DFT results

compound & symmetry & theory & D(E) averaged from about 0.4 eV below to about 0.4 eV above E_F [states/eV per atom] \\
\hline
MoSeTe & Pmn21 & DFT-r2SCAN & 0.303 \\